Calculated properties

BeSiSb2 (Pmm2) by TM -> energy relative to the I-42d ordering 5.798 meV/atom
zinc germanium phosphide (Pmm2) by SevenNet-l3i5 (machine-learned potential) -> energy relative to the I-42d ordering 12.76 meV/atom